Formula, System, Theory, Remark, Result
α-cristobalite SiO₂(101) slab bearing 4.9 single silanols (≡Si-OH) per square nanometer of surface, "band of the bend of CH bonded to two C and Hf (the 6th highest in wavenumber of 6 such; 3 modes per cell) at the reacting site before the step O-Hf(C5H5)(NMe2)(OH)* + H2O → O-Hf(C5H5)(OH)2* + HNMe2 (earlier: HfCp(NMe2)3 binds at O-H and loses NMe2 as HNMe2, then H2O replaces the grafted group's NMe2 with OH, releasing HNMe2), supercell cross-section 1.6 nm²", DFT (PBEsol), "not checked against measurements; rough, from few k-points", per-cell infrared absorption intensity summed over x and y in the surface plane 260 km/mol
β-Si₃N₄(101̄0) with 4.5 NH₂/nm² and 4.5 NH/nm², "band of the scissor of NH2 bonded to Si (4 modes per cell) at the reacting site before the step N-H* + Hf(NMe2)4 → N-Hf(NMe2)3* + HNMe2, supercell cross-section 1.3 nm²", rev-vdW-DF2, not checked against measurements, absolute IR intensity A per cell (E-field perpendicular to the surface) 72 km/mol